Computed values

Within transition-state theory on HSE06-D3(BJ)//r²SCAN+rVV10 (no better than guessing on published processes), the initial uptake of methoxo(methyl)bis(methylcyclopentadienyl)hafnium with no inhibitor on Si(100)-(2×1) with one H and one OH per dimer, OH on the same side of the row throughout, versus amorphous SiO2 carrying 4.1 OH per square nanometre (10 Pa precursor partial pressure) (remark: r2SCAN+rVV10 missed its lab check on sticking probabilities; first steps on ideal surfaces, not a film's selectivity; one patch of a glass that a learned potential made; the reference surface relaxed to a lower form; the slab has a lower form; this approach missed its lab check on selectivity) is found to have a common logarithm of the uptake-rate ratio hydroxylated Si/SiO2 at 150 °C of -1.2, a common logarithm of the uptake-rate ratio hydroxylated Si/SiO2 at 250 °C of -2.2 and a common logarithm of the uptake-rate ratio hydroxylated Si/SiO2 at 350 °C of -2.2.